Simulation summary

thortveitite-type Y2Si2O7 | RPBE (remark: doubtful: it includes the strain energy of another functional's geometry) | energy relative to the P21/m structure: -12.59 meV/atom
PtNiSi2 in Pm | PBEsol | volume: 13.4 Å³/atom
Mg3SSe2 in P3m1, uniaxial strain ε = -0.5% along [11-20] | PBE0@PBE | calculated smallest direct gap: 4.193 eV
Ge7Sn in R3 | LDA | volume: 21.5 Å³/atom
cubic LaAlO3, +1.6% equibiaxial strain in (001), other strain components zero | PBEsol | mean electron effective mass: 0.53 m_e
Al3PAs2 in Imm2, at p = 1.5 GPa | CHGNet 0.3.0 (machine-learned potential) | lowest optical phonon at the zone centre (negative if imaginary): 57.71 cm⁻¹
Nd6NiGe2S14 in P3 | PBE | lattice constant a: 10.17 Å | lattice constant c: 5.806 Å
ordered NbS1.75Se0.25 in Cm | PBE+D3(BJ) | volume: 19.1 Å³/atom
CoInNi in P3m1 | PBEsol | calculated band gap: 0.00 eV
PdFe in Pm-3m, at p = 7.5 GPa | PBE | volume: 13.6 Å³/atom
TiTaGe2 in Pmm2, +2.4% (001) biaxial strain | PBEsol | lattice constant a: 3.030 Å | lattice constant b: 4.311 Å | lattice constant c: 5.026 Å | density: 9.462 g/cm³ | mean distance to the nearest neighbour: 2.741 Å | shortest distance from Ta to its first shell of neighbours: 2.755 Å
TaSbS5 in I4mm | PBEsol | formation energy: -0.15 eV/atom